Relaxed structures from a DFT study of the etch step (*N)2(*NH)SiF + HF(g) + HF(g) → (*N)(*NH)SiF2 + *NH + HF(g) (HF breaking the Si-N back bond (to *N), with a second HF as the proton's relay) on β-Si3N4(0001) with 6.0 F and 6.0 NH per nm²

They can include metastable forms, forms that only their symmetry keeps from distorting, and reference structures, such as a clean host or a free molecule. Many lattices were held, and may come from another functional. Learned potentials proposed many of the starting structures, and made any amorphous part.

A slab (11 F, 29 H, 60 N and 45 Si atoms), relaxed in r2SCAN+rVV10 with the first 60 atoms held:
145
Lattice="13.1581 0 0 -6.5791 11.3953 0 0 0 22.5" pbc="T T F"
H 10.907 0.976 6
H 6.859 1.361 6
H 1.971 1.461 6
H 4.328 4.775 6
H 0.28 5.159 6
H 8.55 5.26 6
H -2.251 8.573 6
H 6.859 8.958 6
H 1.971 9.058 6
H 4.546 1.866 6.36
H -0.657 2.727 6.36
H 9.269 3.005 6.359
H -2.033 5.664 6.36
H 5.922 6.525 6.36
H 2.689 6.803 6.359
H 4.546 9.463 6.36
H -0.657 10.323 6.36
H -3.89 10.602 6.359
N 8.772 0 7.197
Si 10.487 0.212 7.197
Si 7.731 1.379 7.197
Si 1.52 2.207 7.197
N -0.203 2.392 7.197
N 4.609 2.426 7.197
N 8.752 2.779 7.197
N 2.193 3.798 7.197
Si 3.908 4.011 7.197
Si 1.152 5.177 7.197
Si 8.099 6.006 7.197
N -1.97 6.225 7.197
N 6.376 6.191 7.197
N 2.173 6.577 7.197
N -4.386 7.597 7.197
Si -2.672 7.809 7.197
Si 7.731 8.975 7.197
Si 1.52 9.804 7.197
N -0.203 9.989 7.197
N 4.609 10.023 7.197
N -4.406 10.375 7.197
N 4.386 0 8.649
N 10.985 1.02 8.649
N 1.97 1.372 8.649
N 6.783 1.406 8.649
Si 5.059 1.591 8.649
Si -1.152 2.42 8.649
Si 9.251 3.586 8.649
N -2.193 3.799 8.649
N 4.406 4.818 8.649
N 0.203 5.205 8.649
N 8.549 5.171 8.649
Si -1.52 5.389 8.649
Si 5.427 6.218 8.649
Si 2.672 7.384 8.649
N 4.386 7.597 8.649
N -2.173 8.617 8.649
N 1.97 8.969 8.649
N 6.782 9.003 8.649
Si 5.059 9.188 8.649
Si -1.152 10.017 8.649
Si -3.908 11.183 8.649
N 8.772 0 10.1
Si 10.489 0.203 10.092
Si 7.739 1.385 10.091
Si 1.508 2.209 10.093
N -0.219 2.388 10.107
N 4.621 2.416 10.104
N 8.754 2.794 10.102
N 2.192 3.799 10.106
Si 3.91 3.999 10.092
Si 1.16 5.183 10.088
Si 8.089 6.008 10.092
N -1.956 6.214 10.103
N 6.361 6.183 10.103
N 2.177 6.591 10.101
N -4.385 7.596 10.102
Si -2.669 7.798 10.092
Si 7.74 8.982 10.091
Si 1.509 9.809 10.09
N -0.219 9.983 10.103
N 4.623 10.014 10.103
N -4.402 10.391 10.104
N 10.947 1.028 11.535
N 2.001 1.402 11.536
N 6.793 1.372 11.535
N 4.37 4.825 11.536
N 0.212 5.175 11.537
N 8.572 5.195 11.535
N -2.204 8.619 11.538
N 1.995 8.995 11.532
N 6.795 8.965 11.534
Si 5.077 1.587 11.57
Si -1.162 2.404 11.579
Si 9.242 3.599 11.57
Si -1.51 5.384 11.569
Si 5.418 6.202 11.569
Si 2.673 7.406 11.56
Si 5.08 9.187 11.568
Si -1.162 10.001 11.571
Si -3.914 11.2 11.571
N 10.963 3.798 11.668
N 4.391 7.597 11.664
N -2.192 11.393 11.67
N 4.613 2.498 12.945
N 8.689 2.741 12.945
N 6.437 6.149 12.944
N -1.971 6.29 12.949
N 2.124 6.544 12.935
N -0.142 9.943 12.944
N 4.611 10.094 12.94
N -4.471 10.341 12.944
Si 10.462 0.225 12.979
Si 7.728 1.348 12.98
Si 1.538 2.213 12.984
N -0.144 2.357 12.95
Si 3.889 4.024 12.982
Si 1.17 5.154 12.955
Si 8.123 6.015 12.979
Si -2.694 7.823 12.981
Si 7.729 8.947 12.979
Si 1.545 9.812 12.978
N 2.192 3.798 13.142
N -4.386 7.595 13.132
N 2.19 11.391 13.127
H 4.644 1.975 13.813
H 9.151 3.006 13.808
H -2.041 5.733 13.794
H 5.971 6.392 13.811
H 2.578 6.823 13.797
H 4.672 9.585 13.815
H -0.607 10.181 13.813
H -4.05 10.64 13.817
H -0.598 2.479 13.855
F 10.916 1.064 14.249
F 6.764 1.322 14.251
F 2.052 1.398 14.253
F 4.343 4.871 14.256
F 0.233 5.193 14.278
F 8.629 5.196 14.252
F -2.232 8.664 14.256
F 6.765 8.92 14.25
F 2.043 8.987 14.25
H 0.751 4.867 15.81
F -0.616 2.576 15.875
H -0.022 3.149 16.327
F 0.943 4.46 16.636

A slab (10 F, 28 H, 60 N and 45 Si atoms), relaxed in r2SCAN+rVV10 with the first 60 atoms held:
143
Lattice="13.1581 0 0 -6.5791 11.3953 0 0 0 22.5" pbc="T T F"
H 10.907 0.976 6
H 6.859 1.361 6
H 1.971 1.461 6
H 4.328 4.775 6
H 0.28 5.159 6
H 8.55 5.26 6
H -2.251 8.573 6
H 6.859 8.958 6
H 1.971 9.058 6
H 4.546 1.866 6.36
H -0.657 2.727 6.36
H 9.269 3.005 6.359
H -2.033 5.664 6.36
H 5.922 6.525 6.36
H 2.689 6.803 6.359
H 4.546 9.463 6.36
H -0.657 10.323 6.36
H -3.89 10.602 6.359
N 8.772 0 7.197
Si 10.487 0.212 7.197
Si 7.731 1.379 7.197
Si 1.52 2.207 7.197
N -0.203 2.392 7.197
N 4.609 2.426 7.197
N 8.752 2.779 7.197
N 2.193 3.798 7.197
Si 3.908 4.011 7.197
Si 1.152 5.177 7.197
Si 8.099 6.006 7.197
N -1.97 6.225 7.197
N 6.376 6.191 7.197
N 2.173 6.577 7.197
N -4.386 7.597 7.197
Si -2.672 7.809 7.197
Si 7.731 8.975 7.197
Si 1.52 9.804 7.197
N -0.203 9.989 7.197
N 4.609 10.023 7.197
N -4.406 10.375 7.197
N 4.386 0 8.649
N 10.985 1.02 8.649
N 1.97 1.372 8.649
N 6.783 1.406 8.649
Si 5.059 1.591 8.649
Si -1.152 2.42 8.649
Si 9.251 3.586 8.649
N -2.193 3.799 8.649
N 4.406 4.818 8.649
N 0.203 5.205 8.649
N 8.549 5.171 8.649
Si -1.52 5.389 8.649
Si 5.427 6.218 8.649
Si 2.672 7.384 8.649
N 4.386 7.597 8.649
N -2.173 8.617 8.649
N 1.97 8.969 8.649
N 6.782 9.003 8.649
Si 5.059 9.188 8.649
Si -1.152 10.017 8.649
Si -3.908 11.183 8.649
N 8.777 0.015 10.107
Si 10.496 0.214 10.1
Si 7.734 1.394 10.095
Si 1.505 2.207 10.095
N -0.221 2.409 10.118
N 4.604 2.413 10.101
N 8.761 2.795 10.106
N 2.187 3.795 10.124
Si 3.9 4 10.097
Si 1.158 5.184 10.099
Si 8.082 5.994 10.096
N -1.959 6.217 10.1
N 6.351 6.164 10.111
N 2.175 6.595 10.101
N 8.767 7.575 10.104
Si -2.678 7.799 10.087
Si 7.746 8.964 10.083
Si 1.515 9.822 10.084
N -0.213 9.985 10.1
N 4.624 10.021 10.102
N -4.354 10.326 10.076
N 1.925 1.28 11.459
N 6.78 1.394 11.537
N 0.212 5.199 11.549
N 8.572 5.189 11.54
Si 2.679 7.429 11.545
N -2.215 8.627 11.531
N 2.004 9.016 11.523
N 6.797 8.97 11.527
Si -3.887 11.15 11.542
N 10.971 1.037 11.557
Si 5.058 1.597 11.574
Si -1.141 2.429 11.595
Si 9.251 3.601 11.574
N 4.327 4.823 11.557
Si -1.512 5.4 11.569
Si 5.402 6.189 11.578
Si 5.085 9.186 11.561
Si -1.158 9.998 11.563
N -2.186 3.807 11.671
N 4.395 7.6 11.653
N -2.182 11.392 11.661
H 1.098 1.166 12.045
N 4.542 2.491 12.938
N 8.699 2.74 12.947
N 6.431 6.142 12.944
N -1.996 6.302 12.937
N 2.128 6.618 12.935
N -0.146 9.933 12.941
N 4.605 10.09 12.936
N -4.471 10.335 12.931
Si 10.44 0.213 12.974
Si 7.714 1.363 12.981
Si 3.822 4.018 13.002
Si 1.125 5.279 13.001
Si 8.118 6.013 12.981
Si -2.708 7.833 12.976
Si 7.722 8.947 12.977
Si 1.538 9.814 12.974
N 8.752 0.003 13.117
N -0.2 2.312 13.06
N 8.76 7.595 13.132
N 2.119 3.904 13.299
H 4.405 1.901 13.752
H -0.893 2.072 13.774
H 9.105 3.049 13.822
H -1.967 5.779 13.805
H 5.958 6.319 13.823
H 2.603 6.876 13.792
H 4.633 9.565 13.803
H -0.617 10.152 13.812
H -4.051 10.654 13.796
Si 1.217 2.635 13.959
F -2.246 8.675 14.25
F 6.758 8.938 14.248
F 10.885 1.014 14.291
F 6.755 1.341 14.252
F 2.169 1.397 14.275
F 4.362 4.86 14.253
F 8.614 5.195 14.258
F 0.143 5.338 14.254
F 2.048 9.017 14.257
F 0.676 2.944 15.419

A slab (11 F, 29 H, 60 N and 45 Si atoms), relaxed in r2SCAN+rVV10 with the first 60 atoms held:
145
Lattice="13.1581 0 0 -6.5791 11.3953 0 0 0 22.5" pbc="T T F"
H 10.907 0.976 6
H 6.859 1.361 6
H 1.971 1.461 6
H 4.328 4.775 6
H 0.28 5.159 6
H 8.55 5.26 6
H -2.251 8.573 6
H 6.859 8.958 6
H 1.971 9.058 6
H 4.546 1.866 6.36
H -0.657 2.727 6.36
H 9.269 3.005 6.359
H -2.033 5.664 6.36
H 5.922 6.525 6.36
H 2.689 6.803 6.359
H 4.546 9.463 6.36
H -0.657 10.323 6.36
H -3.89 10.602 6.359
N 8.772 0 7.197
Si 10.487 0.212 7.197
Si 7.731 1.379 7.197
Si 1.52 2.207 7.197
N -0.203 2.392 7.197
N 4.609 2.426 7.197
N 8.752 2.779 7.197
N 2.193 3.798 7.197
Si 3.908 4.011 7.197
Si 1.152 5.177 7.197
Si 8.099 6.006 7.197
N -1.97 6.225 7.197
N 6.376 6.191 7.197
N 2.173 6.577 7.197
N -4.386 7.597 7.197
Si -2.672 7.809 7.197
Si 7.731 8.975 7.197
Si 1.52 9.804 7.197
N -0.203 9.989 7.197
N 4.609 10.023 7.197
N -4.406 10.375 7.197
N 4.386 0 8.649
N 10.985 1.02 8.649
N 1.97 1.372 8.649
N 6.783 1.406 8.649
Si 5.059 1.591 8.649
Si -1.152 2.42 8.649
Si 9.251 3.586 8.649
N -2.193 3.799 8.649
N 4.406 4.818 8.649
N 0.203 5.205 8.649
N 8.549 5.171 8.649
Si -1.52 5.389 8.649
Si 5.427 6.218 8.649
Si 2.672 7.384 8.649
N 4.386 7.597 8.649
N -2.173 8.617 8.649
N 1.97 8.969 8.649
N 6.782 9.003 8.649
Si 5.059 9.188 8.649
Si -1.152 10.017 8.649
Si -3.908 11.183 8.649
Si 10.485 0.197 10.085
Si 7.745 1.376 10.085
Si 1.504 2.188 10.141
N -0.218 2.39 10.085
N 4.63 2.42 10.101
N 8.755 2.788 10.097
Si 3.909 3.994 10.085
Si 1.165 5.175 10.086
Si 8.094 6.012 10.09
N -1.949 6.215 10.105
N 6.364 6.185 10.098
N 2.175 6.587 10.101
N -4.382 7.6 10.1
Si -2.666 7.801 10.094
Si 7.745 8.993 10.091
Si 1.503 9.805 10.09
N -0.223 9.982 10.105
N 4.621 10.01 10.102
N -4.407 10.408 10.114
N 2.194 11.386 10.091
N 2.196 3.79 10.155
N 10.939 1.025 11.522
N 6.804 1.349 11.523
Si -1.161 2.394 11.538
N 4.361 4.849 11.517
N 0.218 5.147 11.534
N 8.575 5.188 11.528
N -2.203 8.622 11.538
N 6.79 8.95 11.527
N 1.988 8.989 11.532
N 1.955 1.42 11.613
Si 5.094 1.584 11.558
Si 9.242 3.59 11.564
Si -1.512 5.373 11.566
Si 5.425 6.224 11.559
Si 2.667 7.404 11.56
Si 5.081 9.191 11.568
Si -1.17 10.01 11.573
Si -3.933 11.232 11.597
N 4.381 0.01 11.675
N 10.962 3.789 11.656
N 4.384 7.602 11.67
N -0.153 2.357 12.893
N 4.738 2.551 12.927
N 8.685 2.735 12.937
N 6.439 6.144 12.935
N -1.954 6.289 12.943
N 2.115 6.529 12.933
N -0.143 9.95 12.944
N 4.623 10.101 12.941
N -4.475 10.304 12.939
Si 10.467 0.23 12.973
Si 7.729 1.339 12.975
Si 3.994 4.041 12.96
Si 1.12 5.174 12.971
Si 8.128 5.999 12.975
Si -2.69 7.818 12.978
Si 7.726 8.918 12.97
Si 1.543 9.812 12.978
N 8.778 7.573 13.128
N 2.198 11.386 13.124
Si 1.497 2.074 13.261
N 2.239 3.794 13.34
H -0.674 2.565 13.738
H 4.65 1.996 13.772
H 9.119 3.023 13.808
H -1.972 5.755 13.805
H 5.988 6.428 13.797
H 2.543 6.823 13.805
H 4.679 9.592 13.815
H -0.605 10.2 13.812
H -4.008 10.559 13.801
F 2.705 1.199 13.958
F 10.924 1.073 14.246
F 4.376 4.905 14.241
F 8.624 5.174 14.246
F 6.754 8.876 14.237
F 2.045 8.976 14.241
F 6.776 1.304 14.252
F 0.21 5.127 14.271
F -2.232 8.657 14.254
H 2.302 3.904 14.38
F 0.965 2.204 14.936
H 1.853 2.967 15.915
F 2.488 3.65 16.135

A slab (11 F, 29 H, 60 N and 45 Si atoms), relaxed in r2SCAN+rVV10 with the first 60 atoms held:
145
Lattice="13.1581 0 0 -6.5791 11.3953 0 0 0 22.5" pbc="T T F"
H 10.907 0.976 6
H 6.859 1.361 6
H 1.971 1.461 6
H 4.328 4.775 6
H 0.28 5.159 6
H 8.55 5.26 6
H -2.251 8.573 6
H 6.859 8.958 6
H 1.971 9.058 6
H 4.546 1.866 6.36
H -0.657 2.727 6.36
H 9.269 3.005 6.359
H -2.033 5.664 6.36
H 5.922 6.525 6.36
H 2.689 6.803 6.359
H 4.546 9.463 6.36
H -0.657 10.323 6.36
H -3.89 10.602 6.359
N 8.772 0 7.197
Si 10.487 0.212 7.197
Si 7.731 1.379 7.197
Si 1.52 2.207 7.197
N -0.203 2.392 7.197
N 4.609 2.426 7.197
N 8.752 2.779 7.197
N 2.193 3.798 7.197
Si 3.908 4.011 7.197
Si 1.152 5.177 7.197
Si 8.099 6.006 7.197
N -1.97 6.225 7.197
N 6.376 6.191 7.197
N 2.173 6.577 7.197
N -4.386 7.597 7.197
Si -2.672 7.809 7.197
Si 7.731 8.975 7.197
Si 1.52 9.804 7.197
N -0.203 9.989 7.197
N 4.609 10.023 7.197
N -4.406 10.375 7.197
N 4.386 0 8.649
N 10.985 1.02 8.649
N 1.97 1.372 8.649
N 6.783 1.406 8.649
Si 5.059 1.591 8.649
Si -1.152 2.42 8.649
Si 9.251 3.586 8.649
N -2.193 3.799 8.649
N 4.406 4.818 8.649
N 0.203 5.205 8.649
N 8.549 5.171 8.649
Si -1.52 5.389 8.649
Si 5.427 6.218 8.649
Si 2.672 7.384 8.649
N 4.386 7.597 8.649
N -2.173 8.617 8.649
N 1.97 8.969 8.649
N 6.782 9.003 8.649
Si 5.059 9.188 8.649
Si -1.152 10.017 8.649
Si -3.908 11.183 8.649
Si 10.486 0.197 10.085
Si 7.744 1.376 10.085
Si 1.504 2.188 10.141
N -0.219 2.39 10.085
N 4.629 2.42 10.101
N 8.754 2.788 10.097
Si 3.909 3.994 10.085
Si 1.165 5.175 10.086
Si 8.095 6.012 10.09
N -1.949 6.215 10.106
N 6.364 6.185 10.099
N 2.176 6.587 10.101
N -4.382 7.6 10.101
Si -2.666 7.802 10.094
Si 7.745 8.993 10.091
Si 1.503 9.805 10.091
N -0.223 9.982 10.105
N 4.622 10.01 10.102
N -4.407 10.408 10.114
N 2.194 11.386 10.091
N 2.196 3.79 10.156
N 10.939 1.026 11.522
N 6.804 1.349 11.524
Si -1.161 2.394 11.538
N 4.361 4.849 11.517
N 0.218 5.148 11.535
N 8.575 5.188 11.529
N -2.203 8.621 11.538
N 6.791 8.95 11.528
N 1.988 8.989 11.533
N 1.954 1.419 11.612
Si 5.094 1.584 11.559
Si 9.242 3.591 11.564
Si -1.512 5.373 11.567
Si 5.425 6.224 11.559
Si 2.667 7.404 11.56
Si 5.081 9.191 11.568
Si -1.17 10.01 11.573
Si -3.933 11.232 11.598
N 4.381 0.01 11.675
N 10.962 3.789 11.657
N 4.384 7.602 11.671
N -0.153 2.359 12.893
N 4.738 2.551 12.928
N 8.686 2.735 12.937
N 6.439 6.145 12.935
N -1.954 6.289 12.944
N 2.116 6.529 12.933
N -0.144 9.95 12.945
N 4.623 10.102 12.941
N -4.475 10.304 12.94
Si 10.467 0.231 12.973
Si 7.729 1.339 12.975
Si 3.994 4.041 12.96
Si 1.12 5.175 12.972
Si 8.127 5.999 12.976
Si -2.69 7.817 12.979
Si 7.727 8.918 12.971
Si 1.542 9.812 12.979
N 8.778 7.573 13.13
N 2.198 11.386 13.124
Si 1.497 2.073 13.262
N 2.239 3.794 13.341
H -0.674 2.568 13.738
H 4.648 1.996 13.772
H 9.121 3.021 13.807
H -1.97 5.754 13.806
H 5.987 6.428 13.797
H 2.547 6.821 13.804
H 4.678 9.591 13.815
H -0.606 10.202 13.812
H -4.007 10.56 13.801
F 2.707 1.198 13.957
F 10.923 1.073 14.246
F 4.376 4.907 14.24
F 8.622 5.174 14.248
F 6.754 8.877 14.238
F 2.045 8.977 14.243
F 6.777 1.305 14.252
F 0.21 5.128 14.271
F -2.232 8.656 14.255
H 2.303 3.901 14.38
F 0.965 2.202 14.935
H 1.884 2.935 15.921
F 2.531 3.607 16.139

A slab (11 F, 29 H, 60 N and 45 Si atoms), relaxed in r2SCAN+rVV10 with the first 60 atoms held:
145
Lattice="13.1581 0 0 -6.5791 11.3953 0 0 0 22.5" pbc="T T F"
H 10.907 0.976 6
H 6.859 1.361 6
H 1.971 1.461 6
H 4.328 4.775 6
H 0.28 5.159 6
H 8.55 5.26 6
H -2.251 8.573 6
H 6.859 8.958 6
H 1.971 9.058 6
H 4.546 1.866 6.36
H -0.657 2.727 6.36
H 9.269 3.005 6.359
H -2.033 5.664 6.36
H 5.922 6.525 6.36
H 2.689 6.803 6.359
H 4.546 9.463 6.36
H -0.657 10.323 6.36
H -3.89 10.602 6.359
N 8.772 0 7.197
Si 10.487 0.212 7.197
Si 7.731 1.379 7.197
Si 1.52 2.207 7.197
N -0.203 2.392 7.197
N 4.609 2.426 7.197
N 8.752 2.779 7.197
N 2.193 3.798 7.197
Si 3.908 4.011 7.197
Si 1.152 5.177 7.197
Si 8.099 6.006 7.197
N -1.97 6.225 7.197
N 6.376 6.191 7.197
N 2.173 6.577 7.197
N -4.386 7.597 7.197
Si -2.672 7.809 7.197
Si 7.731 8.975 7.197
Si 1.52 9.804 7.197
N -0.203 9.989 7.197
N 4.609 10.023 7.197
N -4.406 10.375 7.197
N 4.386 0 8.649
N 10.985 1.02 8.649
N 1.97 1.372 8.649
N 6.783 1.406 8.649
Si 5.059 1.591 8.649
Si -1.152 2.42 8.649
Si 9.251 3.586 8.649
N -2.193 3.799 8.649
N 4.406 4.818 8.649
N 0.203 5.205 8.649
N 8.549 5.171 8.649
Si -1.52 5.389 8.649
Si 5.427 6.218 8.649
Si 2.672 7.384 8.649
N 4.386 7.597 8.649
N -2.173 8.617 8.649
N 1.97 8.969 8.649
N 6.782 9.003 8.649
Si 5.059 9.188 8.649
Si -1.152 10.017 8.649
Si -3.908 11.183 8.649
N 8.782 0.016 10.098
Si 10.499 0.209 10.094
Si 7.74 1.393 10.09
Si 1.485 2.18 10.139
N -0.233 2.407 10.1
N 4.607 2.409 10.101
N 8.754 2.801 10.104
Si 3.905 3.998 10.109
Si 1.16 5.174 10.106
Si 8.085 6.007 10.09
N -1.955 6.22 10.099
N 6.36 6.192 10.099
N 2.183 6.584 10.097
N 8.771 7.589 10.111
Si -2.67 7.8 10.088
Si 7.74 8.971 10.088
Si 1.519 9.825 10.079
N -0.206 9.989 10.092
N 4.629 10.02 10.102
N -4.354 10.332 10.069
N 2.189 3.769 10.17
N 10.974 1.039 11.545
N 6.792 1.39 11.53
Si -1.193 2.471 11.549
N 8.553 5.202 11.537
Si 2.661 7.43 11.547
N -2.186 8.617 11.529
N 2.003 9.023 11.514
N 6.807 9.022 11.55
Si -3.854 11.115 11.525
N 1.827 1.203 11.554
Si 5.077 1.59 11.562
Si 9.227 3.619 11.567
N 10.94 3.837 11.65
N 4.386 4.822 11.557
N 0.226 5.203 11.552
Si -1.49 5.409 11.568
Si 5.416 6.213 11.564
N 4.387 7.601 11.648
Si 5.076 9.189 11.57
Si -1.137 9.992 11.557
N -2.165 11.388 11.638
N 4.564 2.463 12.928
N -0.136 2.556 12.887
N 8.688 2.756 12.943
N 6.444 6.214 12.928
N -1.966 6.298 12.947
N 2.06 6.654 12.932
N -0.131 9.948 12.936
N 4.518 10.058 12.928
N -4.312 10.254 12.93
Si 10.446 0.222 12.964
Si 7.716 1.371 12.979
Si 3.961 4.04 13.034
Si 1.151 5.23 13.017
Si 8.121 6.023 12.982
Si -2.68 7.823 12.976
Si 7.755 8.943 12.988
Si 1.556 9.825 12.97
N 8.758 0.021 13.118
Si 1.012 1.335 13.052
N -4.369 7.588 13.143
N 2.3 4.04 13.386
F 0.124 0.108 13.554
H -3.673 10.351 13.71
H 4.455 1.889 13.756
H -0.555 2.886 13.751
H 9.083 3.081 13.818
H -1.925 5.776 13.815
H 5.974 6.425 13.8
H 2.596 6.857 13.769
H 4.587 9.554 13.804
H -0.597 10.174 13.807
H 2.05 3.406 14.133
F -2.213 8.671 14.249
F 10.887 1.047 14.277
F 6.76 1.349 14.253
F 2.024 1.472 14.278
F 4.643 4.778 14.282
F 0.142 5.189 14.256
F 8.595 5.188 14.256
F 6.789 8.932 14.254
F 2.048 9.038 14.266
H 12.048 1.602 15.455
F -0.496 2.216 15.796

A slab (11 F, 29 H, 60 N and 45 Si atoms), relaxed in r2SCAN+rVV10 with the first 60 atoms held:
145
Lattice="13.1581 0 0 -6.5791 11.3953 0 0 0 22.5" pbc="T T F"
H 10.907 0.976 6
H 6.859 1.361 6
H 1.971 1.461 6
H 4.328 4.775 6
H 0.28 5.159 6
H 8.55 5.26 6
H -2.251 8.573 6
H 6.859 8.958 6
H 1.971 9.058 6
H 4.546 1.866 6.36
H -0.657 2.727 6.36
H 9.269 3.005 6.359
H -2.033 5.664 6.36
H 5.922 6.525 6.36
H 2.689 6.803 6.359
H 4.546 9.463 6.36
H -0.657 10.323 6.36
H -3.89 10.602 6.359
N 8.772 0 7.197
Si 10.487 0.212 7.197
Si 7.731 1.379 7.197
Si 1.52 2.207 7.197
N -0.203 2.392 7.197
N 4.609 2.426 7.197
N 8.752 2.779 7.197
N 2.193 3.798 7.197
Si 3.908 4.011 7.197
Si 1.152 5.177 7.197
Si 8.099 6.006 7.197
N -1.97 6.225 7.197
N 6.376 6.191 7.197
N 2.173 6.577 7.197
N -4.386 7.597 7.197
Si -2.672 7.809 7.197
Si 7.731 8.975 7.197
Si 1.52 9.804 7.197
N -0.203 9.989 7.197
N 4.609 10.023 7.197
N -4.406 10.375 7.197
N 4.386 0 8.649
N 10.985 1.02 8.649
N 1.97 1.372 8.649
N 6.783 1.406 8.649
Si 5.059 1.591 8.649
Si -1.152 2.42 8.649
Si 9.251 3.586 8.649
N -2.193 3.799 8.649
N 4.406 4.818 8.649
N 0.203 5.205 8.649
N 8.549 5.171 8.649
Si -1.52 5.389 8.649
Si 5.427 6.218 8.649
Si 2.672 7.384 8.649
N 4.386 7.597 8.649
N -2.173 8.617 8.649
N 1.97 8.969 8.649
N 6.782 9.003 8.649
Si 5.059 9.188 8.649
Si -1.152 10.017 8.649
Si -3.908 11.183 8.649
N 8.772 0.001 10.102
Si 10.488 0.203 10.092
Si 7.739 1.388 10.093
Si 1.511 2.21 10.091
N -0.217 2.387 10.104
N 4.622 2.415 10.105
N 8.754 2.795 10.103
N 2.192 3.799 10.105
Si 3.909 3.998 10.091
Si 1.158 5.184 10.09
Si 8.089 6.008 10.093
N -1.955 6.214 10.103
N 6.36 6.184 10.102
N 2.173 6.593 10.102
N -4.384 7.595 10.102
Si -2.667 7.797 10.094
Si 7.741 8.981 10.091
Si 1.508 9.811 10.09
N -0.219 9.982 10.104
N 4.622 10.015 10.102
N -4.401 10.39 10.104
N 10.95 1.026 11.537
N 2.004 1.401 11.534
N 6.798 1.378 11.541
N 4.367 4.826 11.535
N 0.211 5.176 11.54
N 8.564 5.194 11.539
N -2.197 8.61 11.544
N 1.994 9 11.534
N 6.795 8.968 11.533
Si 5.081 1.585 11.571
Si -1.166 2.407 11.567
Si 9.241 3.601 11.573
Si -1.512 5.383 11.572
Si 5.411 6.207 11.563
Si 2.668 7.411 11.56
Si 5.08 9.186 11.565
Si -1.161 9.996 11.574
Si -3.91 11.197 11.57
N 10.963 3.797 11.651
N 4.385 7.6 11.657
N -2.189 11.391 11.671
N -0.142 2.356 12.939
N 4.611 2.496 12.945
N 6.423 6.165 12.937
N 2.123 6.549 12.935
N -0.139 9.947 12.947
N 4.61 10.09 12.939
N -4.47 10.341 12.943
Si 10.466 0.223 12.98
Si 7.737 1.36 12.986
Si 1.542 2.212 12.977
N 8.707 2.743 12.952
Si 3.89 4.024 12.98
Si 1.172 5.158 12.957
Si 8.107 6.017 12.982
N -1.984 6.269 12.959
Si -2.693 7.808 12.987
Si 7.73 8.946 12.978
Si 1.547 9.818 12.981
N 8.775 0.001 13.138
N 2.191 3.797 13.139
N 8.77 7.593 13.131
H 4.662 1.982 13.817
H -0.635 2.436 13.821
H 9.202 3.004 13.803
H -2.117 5.678 13.778
H 5.956 6.392 13.807
H 2.562 6.836 13.802
H 4.661 9.574 13.81
H -0.606 10.186 13.815
H -4.027 10.622 13.811
F 10.948 1.044 14.261
F 6.767 1.328 14.254
F 2.035 1.399 14.256
F 4.342 4.866 14.258
F 0.254 5.187 14.295
F 8.563 5.206 14.268
F -2.233 8.659 14.256
F 6.766 8.927 14.251
F 2.048 8.991 14.252
F 10.733 3.874 15.036
H -1.702 3.553 15.547
H 0.195 4.062 15.459
F -0.125 3.341 15.982
